Simulation summary

[r2SCAN] Sr2CdPSb (Cmc21): softest optical mode frequency at q = 0 (negative if unstable) = 50.54 cm^-1
[LDA] Ba2AgSb (R3m): softest optical mode frequency at q = 0 (negative if unstable) = 60.76 cm^-1
[PET-OMat-S (machine-learned potential)] BP (P4_2/mnm): softest optical mode frequency at q = 0 (negative if unstable) = 95.74 cm^-1
[HSE06] SrTiNb2O8 (C2/m), in the SrGeNb2O8 lattice: softest optical mode frequency at q = 0 (negative if unstable) = 56.66 cm^-1
[r2SCAN] RuGa2 (Fddd), at 4.5 GPa: softest optical mode frequency at q = 0 (negative if unstable) = 85.11 cm^-1
[PBEsol] TiNb2Al9 (Fmmm): softest optical mode frequency at q = 0 (negative if unstable) = 126.9 cm^-1
[PET-OMat-S (machine-learned potential)] ScNiCoIn (F-43m): softest optical mode frequency at q = 0 (negative if unstable) = 153.8 cm^-1
[r2SCAN] BaZnGe (P6_3/mmc), biaxially strained by +0.8% in the (0001) plane: softest optical mode frequency at q = 0 (negative if unstable) = 65.40 cm^-1